Simulation summary

Calculations on a Si-on-C antisite defect (Si_C) in 3C-SiC [F-43m] (spin-polarized, total moment 1 μB at charge state +1 and 0 μB at charge state 0) with r2SCAN meta-GGA (remark: from an extrapolated curve; such barriers missed their lab check, and real ones can be far lower) yield a Marcus barrier height for electron trapping at the defect with charge +1 of 2.28 eV, an Eb,p (classical, CC diagram, q = 0 before capture) of 0.01 eV and a Marcus-theory energy barrier to hole capture, initial charge 0 of 0.02 eV.

Calculations on the Si–vacancy complex (Si_Ga–v_Ga) in α-GaN (spin-polarized, total moment 2 μB at charge state 0 and 1 μB at charge state -1) with r2SCAN meta-GGA (remark: the spin is unsure; such barriers missed their lab check, and real ones can be far lower) yield a Marcus barrier height for electron trapping at the defect with charge 0 of 0.70 eV, an Eb,p (classical, CC diagram, q = -1 before capture) of 0.36 eV and a Marcus-theory energy barrier to hole capture, initial charge -1 of 0.31 eV.

With HSE06 hybrid DFT, we obtain for the B–O complex (B_Si–O_N) in beta-Si3N4 (N site in a shell of 3 Si, mean radius 1.73 Å, charge states 0 and -1 with net moments of 0 μB and 1 μB respectively) (remark: one charge is never the lowest (negative U); from an extrapolated curve; such barriers missed their lab check, and real ones can be far lower) a Marcus barrier height for electron trapping at the defect with charge 0 of 0.21 eV.

Calculations on the F–In complex (F_O–In_Hf) in monoclinic HfO2 (O site in a shell of 3 Hf, mean radius 2.08 Å, charge states -1 and -2 with net moments of 1 μB and 0 μB respectively) with DD-r2SCAN (remark: one charge is never the lowest (negative U); it has rearranged away from the named sites; one vibration describes it poorly; the host also self-traps holes; from an extrapolated curve; such barriers missed their lab check, and real ones can be far lower) yield a Marcus-theory energy barrier to hole capture, initial charge -2 of 1.18 eV.

With r2SCAN meta-GGA, we obtain for the C–H complex (C_Si–H_i) in α-quartz SiO2 [P3221] (total magnetic moment 0 μB for q = +1 and 1 μB for q = 0, metastable configuration at q = +1) (remark: it has rearranged away from the named sites; one charge is never the lowest (negative U); one vibration describes it poorly; such barriers missed their lab check, and real ones can be far lower) a Marcus barrier height for electron trapping at the defect with charge +1 of 0.01 eV, an Eb,p (classical, CC diagram, q = 0 before capture) of 0.37 eV and a Marcus-theory energy barrier to hole capture, initial charge 0 of 0.30 eV.

Calculations on the Zn–Na complex (Zn_Si–Na_i) in diamond cubic Si [Fd-3m] (spin-polarized, total moment 1 μB at charge state 0 and 0 μB at charge state -1) with HISS (remark: such barriers missed their lab check, and real ones can be far lower) yield a Marcus barrier height for electron trapping at the defect with charge 0 of 0.44 eV and a Marcus-theory energy barrier to hole capture, initial charge -1 of 0.03 eV.